{"compound": "Pb2RuTaO6", "space_group": "#123", "method": "SCAN", "electronic density of states near the Fermi level (within about 0.2 eV) [states/eV per atom]": 0.210, "spin polarization around the Fermi energy [%]": -93.03, "max. atomic spin moment ms [Bohr magnetons]": 0.768}
{"compound": "TaCr4C5", "space_group": "#166", "system": "FM", "method": "BLYP", "electronic density of states near the Fermi level (within about 0.2 eV) [states/eV per atom]": 1.057, "max. atomic spin moment ms [Bohr magnetons]": 0.001}
{"compound": "AgPbAs", "space_group": "#131", "system": "external pressure of 3 GPa", "method": "r2SCAN+SOC", "remark": "doubtful", "electronic density of states near the Fermi level (within about 0.2 eV) [states/eV per atom]": 0.254}
{"compound": "AgGaSSe", "space_group": "#6", "system": "-2.25% biaxial (010) strain at constant perpendicular cell length", "method": "LDA", "remark": "doubtful", "electronic density of states near the Fermi level (within about 0.2 eV) [states/eV per atom]": 0.335}
{"compound": "ZrVMo2", "space_group": "#10", "method": "GGA-PBEsol", "electronic density of states near the Fermi level (within about 0.2 eV) [states/eV per atom]": 1.125, "mean carrier speed at the Fermi energy [10⁵ m/s]": 3.926}
{"compound": "CoPdNi2", "space_group": "#12", "method": "r²SCAN", "electronic density of states near the Fermi level (within about 0.2 eV) [states/eV per atom]": 1.027, "mean carrier speed at the Fermi energy [10⁵ m/s]": 2.968, "spin polarization around the Fermi energy [%]": -73.27, "max. atomic spin moment ms [Bohr magnetons]": 2.092}
{"compound": "SnTi4C3Ge2", "space_group": "P3m1", "method": "GGA-PBEsol", "electronic density of states near the Fermi level (within about 0.2 eV) [states/eV per atom]": 0.536}
{"compound": "Zr6AlSb", "space_group": "P-6m2", "system": "at 7.5 GPa", "method": "rSCAN", "electronic density of states near the Fermi level (within about 0.2 eV) [states/eV per atom]": 0.751}